Computed values

formula, space group, case, theory, "relative coherence contribution to the lattice thermal conductivity at 300 K (BTE, r2SCAN, one element's mass changed) [%]", "Γ_4ph/Γ_total of heat-carrying phonons at 300 K (r2SCAN, BTE, mass of one element changed) [%]", "mean free path above which phonons carry half of the heat at 300 K (Boltzmann transport equation, r²SCAN, altered mass for one element) [nm]", BTE-calculated LTC along the a axis at 300 K using r2SCAN with one element assigned a different mass [W/m·K], r2SCAN lattice thermal conductivity κ_lat in the b direction at 300 K from the Boltzmann transport equation with one element's mass altered [W/m·K], "lattice thermal conductivity along the c axis at 300 K (BTE, r2SCAN, one element's mass modified) [W/m·K]"
Be3SiAs2Te2, P-4m2, "temperature: 300, mass of: Be, mass: 28.1", "Boltzmann equation in r²SCAN, with Be's mass set to 28.1", 0.14, 8.1, 257.7, 51.21, 51.21, 32.60
ThIn2O4, P4/mmm, "temperature: 300, mass of: Th, mass: 115.0", "Boltzmann equation in r²SCAN, with Th's mass set to 115", 2.51, 4.3, 104.9, 13.32, 13.32, 9.32